First-principles data

Calculations on a Cl atom (bonded to 2 Ti of the surface) of adsorbed atomic Cl on bare C54-phase TiSi₂(001) (surface coverage 0.64 nm⁻²) with r2SCAN+rVV10 (remark: the thin slab distorts; the surface is metastable, as it has a lower form; includes a rearrangement of the slab; a bond of the surface opens) yield a shortest Cl–Ti bond length to the surface of 2.47 Å, a longest adsorbate–surface Cl–Ti bond of 2.54 Å and a Δz above the uppermost heavy atom of the adsorbate-free surface of 1.9 Å.
Calculations on a Cl atom (bonded to 2 Ti of the surface) of the adsorbed product of the step MoO2Cl* → MoO2* + Cl* (earlier: MoO2Cl2 dissociates at its bond to Cl) on bare anatase TiO2(101) (coverage 0.86 per nm²) with r2SCAN+rVV10 (remark: the product may have lower forms) yield a shortest Cl–Ti bond length to the surface of 2.43 Å, a longest adsorbate–surface Cl–Ti bond of 2.44 Å and a Δz above the uppermost heavy atom of the adsorbate-free surface of 0.6 Å.